Calculated properties

A complex of the H interstitial and an Al dopant on a Si site in sinoite (Si<sub>2</sub>N<sub>2</sub>O) (charge -1, spin 1/2, about C1 symmetry, nucleus: O with 2 Si at 1.61 to 1.63 Å, 2.46 Å from the atom with the most spin) was studied in HSE06 (remark: this charge is never the stable one), where its smallest-magnitude principal value of the ¹⁷O hyperfine tensor equals -11.9 MHz, its intermediate-magnitude principal value of the ¹⁷O hyperfine tensor equals -11.9 MHz, its oxygen-17 hyperfine interaction tensor eigenvalue farthest from zero equals -22.4 MHz and its core correction A<sub>1c</sub> to the ¹⁷O Fermi-contact hyperfine coupling equals 2.36 MHz.

Within HSE06, F on O's site next to a vacancy of O in monoclinic HfO2 [P21/c] (charge -2, spin 1/2, on the O site with 4 Hf at a mean 2.20 Å and the O site with 3 Hf at a mean 2.08 Å, about C1 symmetry, nucleus: O with 4 Hf at 2.08 to 2.26 Å, 2.13 Å from the atom with the most spin) is found to have a smallest-magnitude principal value of the ¹⁷O hyperfine tensor of -0.68 MHz, an intermediate-magnitude principal value of the ¹⁷O hyperfine tensor of -0.95 MHz, an oxygen-17 hyperfine interaction tensor eigenvalue farthest from zero of -17.3 MHz and a core correction A<sub>1c</sub> to the ¹⁷O Fermi-contact hyperfine coupling of 3.29 MHz.

Within HSE06, a Si antisite on the Hf site in hafnon (HfSiO<sub>4</sub>) (charge -1, spin 1/2, about C1 symmetry, nucleus: O with 2 Si at 1.66 to 1.74 Å and 1 Hf at 2.29 Å, 1.74 Å from the atom with the most spin) is found to have a smallest-magnitude principal value of the ¹⁷O hyperfine tensor of -58.4 MHz, an intermediate-magnitude principal value of the ¹⁷O hyperfine tensor of -59.0 MHz, an oxygen-17 hyperfine interaction tensor eigenvalue farthest from zero of -82.1 MHz and a core correction A<sub>1c</sub> to the ¹⁷O Fermi-contact hyperfine coupling of 5.05 MHz.

A C dopant on a Si site in quartz (SiO<sub>2</sub>) [P3<sub>2</sub>21] (charge -1, spin 1/2, about C1 symmetry, nucleus: O with 1 C at 1.33 Å and 1 Si at 1.60 Å, 1.33 Å from the atom with the most spin) was studied in HSE06 (remark: this charge is never the stable one), where its smallest-magnitude principal value of the ¹⁷O hyperfine tensor equals -73.8 MHz, its intermediate-magnitude principal value of the ¹⁷O hyperfine tensor equals -74.3 MHz, its oxygen-17 hyperfine interaction tensor eigenvalue farthest from zero equals -112 MHz and its core correction A<sub>1c</sub> to the ¹⁷O Fermi-contact hyperfine coupling equals 7.20 MHz.

A vacancy of O next to a vacancy of O in α-Al2O3 [R-3c] (charge +1, spin 1/2, about Ci symmetry, nucleus: O with 4 Al at 1.85 to 2.00 Å, 1.95 Å from the atom with the most spin, mean of 2 alike) was studied in HSE06, where its smallest-magnitude principal value of the ¹⁷O hyperfine tensor equals -18.3 MHz, its intermediate-magnitude principal value of the ¹⁷O hyperfine tensor equals -18.4 MHz, its oxygen-17 hyperfine interaction tensor eigenvalue farthest from zero equals -28.9 MHz and its core correction A<sub>1c</sub> to the ¹⁷O Fermi-contact hyperfine coupling equals 2.42 MHz.

A Hg dopant on a Ga site in InGaZnO<sub>4</sub> [P2/m] (Ga and Zn ordered in rows, charge 0, spin 1/2, about Cs symmetry, nucleus: O with 1 Hg at 2.09 Å and 3 In at 2.19 to 2.22 Å, 4.27 Å from the atom with the most spin) was studied in HSE06, where its smallest-magnitude principal value of the ¹⁷O hyperfine tensor equals -6.37 MHz, its intermediate-magnitude principal value of the ¹⁷O hyperfine tensor equals -6.41 MHz, its oxygen-17 hyperfine interaction tensor eigenvalue farthest from zero equals -83.5 MHz and its core correction A<sub>1c</sub> to the ¹⁷O Fermi-contact hyperfine coupling equals 22.1 MHz.

A complex of a vacant Zr site and a vacant O site in m-ZrO<sub>2</sub> (charge -3, spin 1/2, on the O site with 3 Zr at a mean 2.09 Å, about C1 symmetry, nucleus: O with 2 Zr at 1.94 to 1.95 Å, 3.66 Å from the atom with the most spin) was studied in HSE06, where its smallest-magnitude principal value of the ¹⁷O hyperfine tensor equals -3.90 MHz, its intermediate-magnitude principal value of the ¹⁷O hyperfine tensor equals -3.97 MHz, its oxygen-17 hyperfine interaction tensor eigenvalue farthest from zero equals -7.07 MHz and its core correction A<sub>1c</sub> to the ¹⁷O Fermi-contact hyperfine coupling equals 0.69 MHz.

Interstitial N in beta-Ga2O3 [C2/m] (charge +2, spin 1/2, about C1 symmetry, nucleus: O with 1 N at 1.30 Å and 2 Ga at 1.99 to 2.17 Å, 1.3 Å from the atom with the most spin) was studied in HSE06, where its smallest-magnitude principal value of the ¹⁷O hyperfine tensor equals 13.0 MHz, its intermediate-magnitude principal value of the ¹⁷O hyperfine tensor equals 14.8 MHz, its oxygen-17 hyperfine interaction tensor eigenvalue farthest from zero equals -69.4 MHz and its core correction A<sub>1c</sub> to the ¹⁷O Fermi-contact hyperfine coupling equals 20.3 MHz.